When Se-doped 3C-SiC (F-43m) with 3.12% of the C sites substituted (1.5×10²¹ cm⁻³) (periodically repeated neutral dopants, lattice constants fixed at the undoped r2SCAN values, no SOC) is calculated with r2SCAN (remark: not checked against measurements), the spectral weight kept by the unfolded band (at the Fermi surface) is 61 %, the share of the band on Se (at the Fermi surface) is 4.1 % and the share of the band on the replaced atom before doping (at the Fermi surface) is 0.9 %.